Crystal	Symmetry	Theory	Result
monoclinic Fr₂CrH₄F₁₀	P2₁/c	r²SCAN+U	average Bader volume of Fr 39.4 Å3; average Bader volume of Cr 6.3 Å3; average Bader volume of H 1.0 Å3; average Bader volume of F 16.6 Å3
hexagonal CaRh₂	P6₃/mmc	DFT (r2SCAN)	average Bader volume of Ca 12.6 Å3; average Bader volume of Rh 20.0 Å3
cubic Ag₁₂Sb₄S₁₃	I4̄3m	DFT (r2SCAN)	average Bader volume of Ag 22.0 Å3; average Bader volume of Sb 26.6 Å3; average Bader volume of S 25.1 Å3
tetragonal SrCo₂C₂	I4/mmm	DFT (r2SCAN)	average Bader volume of Sr 16.8 Å3; average Bader volume of Co 9.6 Å3; average Bader volume of C 12.6 Å3
monoclinic TiSn(PO₄)₂	P2₁/m	DFT (r2SCAN)	average Bader volume of Ti 7.5 Å3; average Bader volume of Sn 22.7 Å3; average Bader volume of P 2.8 Å3; average Bader volume of O 15.5 Å3
trigonal Sr₂YbI₆	P3̄1m	r²SCAN+rVV10	average Bader volume of Sr 20.4 Å3; average Bader volume of Yb 18.6 Å3; average Bader volume of I 54.7 Å3
monoclinic Ra₂SiSe₂S₂	P2₁/m	r²SCAN+rVV10	average Bader volume of Ra 31.0 Å3; average Bader volume of Si 6.8 Å3; average Bader volume of Se 39.4 Å3; average Bader volume of S 31.7 Å3
rhombohedral AlAsO₃	R3̄	r²SCAN+rVV10	average Bader volume of Al 3.1 Å3; average Bader volume of As 18.0 Å3; average Bader volume of O 13.3 Å3
tetragonal SmRhSi₃	I4mm	DFT (r2SCAN)	average Bader volume of Sm 17.7 Å3; average Bader volume of Rh 21.2 Å3; average Bader volume of Si 15.7 Å3
monoclinic Cs₃Sr₂PaSe₆	C2/m	r²SCAN+rVV10	average Bader volume of Cs 38.9 Å3; average Bader volume of Sr 19.9 Å3; average Bader volume of Pa 20.2 Å3; average Bader volume of Se 40.5 Å3
Y2NiIr3Si4	P-4m2	DFT (r2SCAN)	average Bader volume of Y 14.3 Å3; average Bader volume of Ni 13.8 Å3; average Bader volume of Ir 25.0 Å3; average Bader volume of Si 11.3 Å3
monoclinic W₂Co₃Rh₃	Pm	DFT (r2SCAN)	average Bader volume of W 13.4 Å3; average Bader volume of Co 10.8 Å3; average Bader volume of Rh 14.9 Å3
KRe2O4F7	P2/c	r²SCAN+rVV10	average Bader volume of K 18.5 Å3; average Bader volume of Re 8.9 Å3; average Bader volume of O 15.2 Å3; average Bader volume of F 13.5 Å3
triclinic AgMoBrCl₆	P1	r²SCAN+rVV10	average Bader volume of Ag 22.4 Å3; average Bader volume of Mo 11.1 Å3; average Bader volume of Br 34.5 Å3; average Bader volume of Cl 27.8 Å3
monoclinic YAg₂ScS₄	P2/m	DFT (r2SCAN)	average Bader volume of Ag 18.8 Å3; average Bader volume of Y 14.0 Å3; average Bader volume of Sc 10.4 Å3; average Bader volume of S 25.5 Å3
monoclinic Li₃Sc₂USe₆	C2/m	DFT (r2SCAN)	average Bader volume of Li 4.0 Å3; average Bader volume of Sc 11.0 Å3; average Bader volume of U 21.4 Å3; average Bader volume of Se 34.8 Å3